| crystal | space group | system | theory | remark | axial hyperfine parameter b of ⁹¹Zr (defined by A∥ = a + 2b) [MHz] |
|---|---|---|---|---|---|
| ordered Hf0.5Zr0.5O2 | Pc | La replacing Zr, polar orthorhombic phase, Hf and Zr in alternate (001) planes, charge +1, spin 1, about C1 symmetry, nucleus: Zr with 7 O at 2.02 to 2.28 Å, 6.76 Å from the atom with the most spin | DD-PBE0 on HSE06 geometries | a lower, rearranged state exists; the defect's images may have set the spin's place; the isotropic part lacks core polarization | -0.42 |
| monoclinic zirconium dioxide | P2_1/c | C replacing O, charge +2, spin 1, on the O site with 3 Zr at a mean 2.09 Å, about C1 symmetry, nucleus: Zr with 6 O at 2.03 to 2.32 Å and 1 C at 2.44 Å, 2.44 Å from the atom with the most spin | HSE06 | this charge is never the stable one; the ground state is unsure; the isotropic part lacks core polarization | -5.42 |